[PET-MAD-S 1.6 (machine-learned potential)] FrCsAgGaCl6 [F-43m]: arithmetic mean of the Voigt and Reuss shear moduli = 16.17 GPa, Young's modulus (Voigt–Reuss–Hill average) = 41.57 GPa, elastic stiffness c11 = 52.17 GPa, elastic stiffness c12 = 22.39 GPa, elastic stiffness c44 = 17.08 GPa, Poisson's ratio from the Hill-averaged bulk and shear moduli = 0.286
[DFT-PBEsol] FeRhSi2 [P4/mmm], at the lattice parameters of FeCoSi2: frequency of the lowest Γ-point optical mode (negative values denote imaginary frequencies) = 183.3 1/cm
[AM05] ordered TiCuSiAs0.5P0.5 [P4mm]: average DOS within approximately ±0.2 eV of the Fermi level = 0.295 states/eV per atom
[DFT-PBEsol] MgSc2O [R3m]: ρ0λ averaged over transport directions = 14.39 10⁻¹⁶ Ω m², in-plane ρ0 × λ (⊥ c) = 12.14 10⁻¹⁶ Ω m², c-axis resistivity–mean free path product = 22.87 10⁻¹⁶ Ω m², Poisson's ratio from the Hill-averaged bulk and shear moduli = 0.375, longitudinal acoustic velocity (polycrystalline average) = 5.878 km s⁻¹, S-wave velocity of the polycrystalline material = 2.630 km s⁻¹
[DFT-PBEsol] Ti2NbAl5 [Pmm2]: intrinsic resistivity at 300 K = 21.3 μΩ cm
[DFT-PBEsol] Rb2Cd2SnTe4 [C2/m], at the lattice parameters of Cs2Cd2SnTe4: frequency of the lowest Γ-point optical mode (negative values denote imaginary frequencies) = 32.02 1/cm, mean high-frequency relative permittivity = 8.050, directionally averaged long-wavelength refractive index = 2.837
[DFT-r2SCAN] SrSbBiO6 [P312]: calculated Eg = 2.28 eV
[DFT (LDA)] TiCuAl2 [P4/mmm]: frequency of the lowest Γ-point optical mode (negative values denote imaginary frequencies) = 177.9 1/cm
[DFT-HSE06] TiSi2C3 [P3m1]: calculated Eg = 1.94 eV
[DFT (LDA)] Zr4C2SbTe [P-6m2]: calculated Eg = 0.00 eV
[DFT-HSE06] Ra2AsI [R-3m]: volume = 46.0 Å³ per atom
[PET-OMat-S (machine-learned potential)] HfTaWMo [Pm]: formation enthalpy = 0.03 eV/atom
[AM05] Ta3Nb5Au2 [Amm2] (remark: doubtful: it includes the strain energy of another functional's geometry): energy relative to the composition-weighted average of Ta4Au and Nb4Au in their Fmmm forms = -3.998 meV/atom
[MS0] SrThCl6 [R-3] (remark: doubtful): directional harmonic mean hole mass ⟨1/mh*⟩⁻¹ = 4.228 m0
[DFT-r2SCAN] ordered Ga0.75Al0.25P0.25As0.75 [R3m], +1.2% equibiaxial strain in (11-20) (remark: without LO-TO splitting): maximum zone-center phonon frequency (no LO-TO splitting) = 375 1/cm
[r²SCAN+D3(BJ)-ATM] ordered Sn0.5Si0.25Ge0.25O2 [I-4m2]: volume = 10.9 Å³ per atom